AlOs in Pm$\bar{3}$m, V_Os–B complex, B next to 7 Os and 1 Al, one Al atom moved from its own site to a site of Os by DFT-r2SCAN (remark: rough, from a coarse k-mesh) -> relaxation volume -3.6 Å³
4H-CSi, vacancy–Sb defect pair (V$_\text{Si}$–Sb$_\text{Si}$), in the lowest form on its migration path by DFT-r2SCAN (remark: a rival form or path lies close; not checked against measurements) -> relaxation volume (charge +1, Fermi level at the valence band top) -1.2 Å³, relaxation volume (charge +1, Fermi level at the conduction band bottom) -0.8 Å³
GaInO$_{4}$Zn in P2/m, vacancy–Li defect pair (V$_\text{In}$–Li$_\text{Zn}$), with its cations ordered, in its lowest form at each charge by DFT-r2SCAN (remark: the pair may not be bound; not checked against measurements) -> relaxation volume (charge -3, Fermi level at the valence band top) -2.8 Å³, relaxation volume (charge -3, Fermi level at the conduction band bottom) -12.3 Å³
monoclinic HfO$_{2}$, Mo-for-Hf substitution, in its lowest form at each charge by DFT-HSE06 (remark: not checked against measurements) -> relaxation volume (charge 0) -3.1 Å³
Au in Fm$\bar{3}$m, substitutional Ru impurity by DFT-r2SCAN (remark: the same calculation in PBEsol missed its lab check) -> relaxation volume -2.3 Å³, slope of the formation energy with tensile biaxial strain in the (111) plane 12 meV/%, slope of the formation energy with tensile strain under uniaxial stress along [100] 1 meV/%
monoclinic Ga$_{2}$O$_{3}$, Na-for-Ga substitution, in its lowest form at each charge by DD-r2SCAN (remark: not checked against measurements) -> relaxation volume (charge -2, Fermi level at the valence band top) 8.9 Å³, relaxation volume (charge -2, Fermi level at the conduction band bottom) -5.4 Å³, slope of the formation energy with tensile biaxial strain in the (001) plane (charge -2, Fermi level at the valence band top) -176 meV/%, slope of the formation energy with tensile strain under uniaxial stress along [100] (charge -2, Fermi level at the valence band top) -30 meV/%
BN in F-43m, vacancy of B, in its lowest form at each charge by DFT-HSE06 (remark: not checked against measurements) -> relaxation volume (charge -2, Fermi level at the valence band top) 2.6 Å³, relaxation volume (charge -2, Fermi level at the conduction band bottom) 1.5 Å³, slope of the formation energy with tensile biaxial strain in the (001) plane (charge -2, Fermi level at the valence band top) -100 meV/%, slope of the formation energy with tensile strain under uniaxial stress along [110] (charge -2, Fermi level at the valence band top, minimum over orientations) -81 meV/%, slope of the formation energy with tensile strain under uniaxial stress along [110] (charge -2, Fermi level at the valence band top, maximum over orientations) -20 meV/%
monoclinic O$_{2}$Zr, vacancy–F defect pair (V$_\text{O}$–F$_\text{O}$), in its lowest form at each charge by DFT-HSE06 (remark: not checked against measurements) -> relaxation volume (charge 0) 0.3 Å³
diamond cubic Si in Fd$\bar{3}$m, O–N defect pair (O$_\text{i}$–N$_\text{i}$), in its lowest form at each charge by DFT-HSE06 -> relaxation volume (charge +1, Fermi level at the valence band top) 13.3 Å³, relaxation volume (charge +1, Fermi level at the conduction band bottom) 10.5 Å³, slope of the formation energy with tensile biaxial strain in the (001) plane (charge +1, Fermi level at the valence band top, minimum over orientations) -197 meV/%, slope of the formation energy with tensile biaxial strain in the (001) plane (charge +1, Fermi level at the valence band top, maximum over orientations) 87 meV/%, slope of the formation energy with tensile strain under uniaxial stress along [110] (charge +1, Fermi level at the valence band top, minimum over orientations) -142 meV/%, slope of the formation energy with tensile strain under uniaxial stress along [110] (charge +1, Fermi level at the valence band top, maximum over orientations) 91 meV/%
anatase O$_{2}$Ti in I4$_{1}$/amd, Bi-for-Ti substitution, in its lowest form at each charge by DFT-HSE06 (remark: not checked against measurements) -> relaxation volume (charge +1, Fermi level at the valence band top) 12.0 Å³, relaxation volume (charge +1, Fermi level at the conduction band bottom) 11.8 Å³, slope of the formation energy with tensile biaxial strain in the (001) plane (charge +1, Fermi level at the valence band top) -88 meV/%, slope of the formation energy with tensile strain under uniaxial stress along [100] (charge +1, Fermi level at the valence band top) -35 meV/%
bixbyite In$_{2}$O$_{3}$ in Ia$\bar{3}$, interstitial Zn, in the lowest form on its migration path by DFT-PBEsol (remark: not checked against measurements) -> relaxation volume (charge +2, Fermi level at the valence band top) 8.8 Å³, relaxation volume (charge +2, Fermi level at the conduction band bottom) 19.4 Å³
rock salt MgO, Au-for-Mg substitution, in its lowest form at each charge by DFT-r2SCAN (remark: the spin is unsure; not checked against measurements) -> relaxation volume (charge +1, Fermi level at the valence band top) 8.0 Å³, relaxation volume (charge +1, Fermi level at the conduction band bottom) 17.8 Å³
B2 RuAl in Pm-3m, Sb on Ru's site by DFT-r2SCAN (remark: not checked against measurements) -> relaxation volume 9.1 Å³, slope of the formation energy with tensile biaxial strain in the (001) plane -135 meV/%, slope of the formation energy with tensile strain under uniaxial stress along [100] -46 meV/%
wurtzite GaN in P63mc, Fe on Ga's site next to a vacancy of Ga, in the lowest form on its migration path by DFT-HSE06 (remark: a rival form or path lies close; not checked against measurements) -> relaxation volume (charge -3, Fermi level at the valence band top) 6.0 Å³, relaxation volume (charge -3, Fermi level at the conduction band bottom) -12.3 Å³
β-N$_{4}$Si$_{3}$ in P6$_{3}$/m, Se-for-N substitution, in its lowest form at each charge by DFT-HSE06 (remark: not checked against measurements) -> relaxation volume (charge +1, Fermi level at the valence band top) 11.4 Å³, relaxation volume (charge +1, Fermi level at the conduction band bottom) 13.6 Å³, slope of the formation energy with tensile biaxial strain in the (001) plane (charge +1, Fermi level at the valence band top) -269 meV/%, slope of the formation energy with tensile strain under uniaxial stress along [100] (charge +1, Fermi level at the valence band top, minimum over orientations) -195 meV/%, slope of the formation energy with tensile strain under uniaxial stress along [100] (charge +1, Fermi level at the valence band top, maximum over orientations) 6 meV/%
face-centered cubic Ag, substitutional Hf impurity by DFT-PBEsol (remark: this method missed its lab check) -> relaxation volume 4.0 Å³, slope of the formation energy with tensile biaxial strain in the (111) plane -33 meV/%, slope of the formation energy with tensile strain under uniaxial stress along [100] -5 meV/%